Calculated properties

Cd2BeSe3 [Cmc21] by r2SCAN+rVV10 => net magnetic moment μ 0.0 Bohr magnetons per atom